PBE+D3(BJ) run on LiAlBr₄ in Cmmm, no. 65 finished: mean electronic relative permittivity = 3.891, long-wavelength refractive index (mean over directions) = 1.973
LDA run on SrPbTi₂S₆ in P4/mmm, no. 123, pressure: 2 GPa finished: density of states within about 0.2 eV of the Fermi level = 0.299 states/eV per atom
PBE+D3 run on MgCuPBr in P4/mmm finished: volume = 19 Å³ per atom
PBE run on Te₂MoO₉ in P-3m1, no. 164, pressure: 5 GPa finished: theoretical band gap = 0.4 eV
PBE run on Al₄N₃F₃ in C2, no. 5, +2% (001) biaxial strain finished: theoretical smallest direct gap = 2.939 eV
PBE run on HfMo in Cmmm, no. 65 finished: lowest optical phonon at the zone centre (negative if imaginary) = 98.91 cm⁻¹
BLYP run on LaBiGa₂O₆ in R3, no. 146 finished: volume = 13 Å³ per atom
PBEsol run on BaSrTi₂O₆ in Fm-3m, no. 225 (remark: doubtful) finished: hole mass (harmonic mean over directions) = 1.133 m_e
optB88-vdW run on HfSiTe, 2D sheet, +1% in-plane biaxial strain finished: work function = 5.0 eV
rigid-ion Morse (force field) run on MgZn2O3 in C2/m finished: volume = 9 Å³ per atom
vdW-DF-C09 run on Mo₃SnSe₈, 2D sheet (remark: doubtful) finished: work function = 5.3 eV
PBEsol run on NiAgCu₂ in R3m, no. 160 finished: lattice constant a = 2.627 Å, lattice constant c = 25.16 Å, density = 9.730 g/cm³, mean distance to the nearest neighbour = 2.513 Å